Simulation summary

According to DFT (r2SCAN), IrGe (Pnma, No. 62) has an elongation of the equilibrium shape of 1.13, a flatness of the equilibrium shape of 1.12, a share of the equilibrium shape on its main form of face of 36 %, a mean surface energy of the equilibrium shape of 1.62 J/m², a formation energy of a 5 nm particle of -0.135 eV per atom and a sphericity of the equilibrium shape of 0.93.

At the r2SCAN+rVV10 level, Nd5CdTe4 (I4/m, No. 87) shows an elongation of the equilibrium shape of 1.04, a flatness of the equilibrium shape of 1, a share of the equilibrium shape on its main form of face of 58 %, a mean surface energy of the equilibrium shape of 0.67 J/m² and a formation energy of a 5 nm particle of -1.245 eV per atom.

According to r2SCAN+rVV10, CsAgHg2Si2Te6 (P-1, No. 2) has an elongation of the equilibrium shape of 1.12, a flatness of the equilibrium shape of 1.84, a share of the equilibrium shape on its main form of face of 39 %, a mean surface energy of the equilibrium shape of 0.27 J/m², a formation energy of a 5 nm particle of -0.224 eV per atom and a sphericity of the equilibrium shape of 0.86.

According to r2SCAN+rVV10, Ba5YO6 (C2/m, No. 12) has an elongation of the equilibrium shape of 1.03, a flatness of the equilibrium shape of 1.09, a share of the equilibrium shape on its main form of face of 58 %, a mean surface energy of the equilibrium shape of 0.56 J/m², a formation energy of a 5 nm particle of -2.839 eV per atom and a sphericity of the equilibrium shape of 0.86.

At the r2SCAN+rVV10 level, GeSb3Te6 (P21/m) shows an elongation of the equilibrium shape of 1.1, a flatness of the equilibrium shape of 1.56, a share of the equilibrium shape on its main form of face of 33 %, a mean surface energy of the equilibrium shape of 0.27 J/m², a formation energy of a 5 nm particle of 0.021 eV per atom and a sphericity of the equilibrium shape of 0.89.

According to DFT (r2SCAN), Zr3Te (I-4, No. 82) has an elongation of the equilibrium shape of 1, a flatness of the equilibrium shape of 1.14, a share of the equilibrium shape on its main form of face of 26 %, a mean surface energy of the equilibrium shape of 1.35 J/m², a formation energy of a 5 nm particle of -0.337 eV per atom and a sphericity of the equilibrium shape of 0.96.

At the r2SCAN+rVV10 level, RbZr4Cl5 (P2/c) shows an elongation of the equilibrium shape of 1.01, a flatness of the equilibrium shape of 5.96, a share of the equilibrium shape on its main form of face of 76 %, a mean surface energy of the equilibrium shape of 0.32 J/m², a formation energy of a 5 nm particle of -1.596 eV per atom and a sphericity of the equilibrium shape of 0.56.

At the r2SCAN+rVV10 level, La2S3 (Ia-3, No. 206) shows an elongation of the equilibrium shape of 1, a flatness of the equilibrium shape of 1, a mean surface energy of the equilibrium shape of 0.60 J/m² and a formation energy of a 5 nm particle of -2.305 eV per atom.

According to DFT (r2SCAN), Fe2ReIn (Cmcm, No. 63) (remark: with most of the surface rearranged) has an elongation of the equilibrium shape of 1.02 and a mean surface energy of the equilibrium shape of 0.53 J/m².

At the DFT (r2SCAN) level, ThPt3 (R-3m) (remark: with most of the surface rearranged) shows an elongation of the equilibrium shape of 1, a flatness of the equilibrium shape of 1.01, a share of the equilibrium shape on its main form of face of 23 %, a mean surface energy of the equilibrium shape of 1.54 J/m², a formation energy of a 5 nm particle of -0.813 eV per atom and a sphericity of the equilibrium shape of 0.98.

At the r2SCAN+rVV10 level, In2V3Cl8 (C2/m, No. 12) shows an elongation of the equilibrium shape of 1.14, a flatness of the equilibrium shape of 3.01, a share of the equilibrium shape on its main form of face of 58 %, a mean surface energy of the equilibrium shape of 0.21 J/m² and a formation energy of a 5 nm particle of -1.435 eV per atom.

According to DFT (r2SCAN), Hf4Ti2TlPbB10 (P3m1) has an elongation of the equilibrium shape of 1, a share of the equilibrium shape on its main form of face of 76 % and a mean surface energy of the equilibrium shape of 0.90 J/m².

According to r2SCAN+rVV10, orthorhombic Ag3Sn has an elongation of the equilibrium shape of 1.05, a flatness of the equilibrium shape of 1.01, a share of the equilibrium shape on its main form of face of 24 %, a mean surface energy of the equilibrium shape of 0.99 J/m², a formation energy of a 5 nm particle of 0.144 eV per atom and a sphericity of the equilibrium shape of 0.94.

At the DFT (r2SCAN) level, Al2V4O13 (P-1, No. 2) shows an elongation of the equilibrium shape of 1.36, a flatness of the equilibrium shape of 1.41, a share of the equilibrium shape on its main form of face of 42 %, a mean surface energy of the equilibrium shape of 0.43 J/m², a formation energy of a 5 nm particle of -2.650 eV per atom and a sphericity of the equilibrium shape of 0.79.

At the DFT (r2SCAN) level, scheelite-type LaAsO4 (remark: with most of the surface rearranged) shows an elongation of the equilibrium shape of 1, a flatness of the equilibrium shape of 1.18, a share of the equilibrium shape on its main form of face of 59 %, a mean surface energy of the equilibrium shape of 0.88 J/m², a formation energy of a 5 nm particle of -2.499 eV per atom and a sphericity of the equilibrium shape of 0.92.

According to DFT (r2SCAN), LaNb3O9 (C2/m, No. 12) has an elongation of the equilibrium shape of 1.2, a flatness of the equilibrium shape of 1.11, a share of the equilibrium shape on its main form of face of 28 %, a mean surface energy of the equilibrium shape of 0.93 J/m², a formation energy of a 5 nm particle of -3.005 eV per atom and a sphericity of the equilibrium shape of 0.90.

At the DFT (r2SCAN) level, Sr4Ru3O10 (Cmce, No. 64) shows an elongation of the equilibrium shape of 1, a flatness of the equilibrium shape of 1.51, a share of the equilibrium shape on its main form of face of 45 %, a mean surface energy of the equilibrium shape of 1.00 J/m², a formation energy of a 5 nm particle of -2.068 eV per atom and a sphericity of the equilibrium shape of 0.85.

At the r2SCAN+rVV10 level, HgZn3Si21P3 (P-3m1, No. 164) shows an elongation of the equilibrium shape of 1, a flatness of the equilibrium shape of 5.13, a share of the equilibrium shape on its main form of face of 73 %, a mean surface energy of the equilibrium shape of 0.58 J/m² and a formation energy of a 5 nm particle of 0.099 eV per atom.

At the DFT (r2SCAN) level, Ti5Si2As2 (Cmce, No. 64) shows an elongation of the equilibrium shape of 1.02, a flatness of the equilibrium shape of 1.45, a share of the equilibrium shape on its main form of face of 38 %, a mean surface energy of the equilibrium shape of 1.55 J/m², a formation energy of a 5 nm particle of -0.770 eV per atom and a sphericity of the equilibrium shape of 0.90.

According to DFT (r2SCAN), YNb2C3 (P-3m1) has an elongation of the equilibrium shape of 1.03, a flatness of the equilibrium shape of 1, a share of the equilibrium shape on its main form of face of 100 %, a mean surface energy of the equilibrium shape of 1.24 J/m², a formation energy of a 5 nm particle of -0.434 eV per atom and a sphericity of the equilibrium shape of 0.81.

At the r2SCAN+rVV10 level, CsNi27Ge9Te18 (R3m, No. 160) shows an elongation of the equilibrium shape of 1, a flatness of the equilibrium shape of 7.19, a share of the equilibrium shape on its main form of face of 75 % and a formation energy of a 5 nm particle of -0.170 eV per atom.

At the r2SCAN+rVV10 level, CsLa2CuSe4 (Cmcm, No. 63) shows an elongation of the equilibrium shape of 1.05, a flatness of the equilibrium shape of 1.05, a share of the equilibrium shape on its main form of face of 57 %, a mean surface energy of the equilibrium shape of 0.52 J/m², a formation energy of a 5 nm particle of -1.699 eV per atom and a sphericity of the equilibrium shape of 0.86.

According to DFT (r2SCAN), Mn2Al3 (P4132, No. 213) has an elongation of the equilibrium shape of 1, a flatness of the equilibrium shape of 1, a mean surface energy of the equilibrium shape of 1.51 J/m², a formation energy of a 5 nm particle of -0.039 eV per atom and a sphericity of the equilibrium shape of 0.98.

According to DFT (r2SCAN), CuVMo3S8 (P21/c, No. 14) has an elongation of the equilibrium shape of 1.01, a flatness of the equilibrium shape of 4.11, a share of the equilibrium shape on its main form of face of 64 %, a mean surface energy of the equilibrium shape of 0.63 J/m², a formation energy of a 5 nm particle of -0.803 eV per atom and a sphericity of the equilibrium shape of 0.67.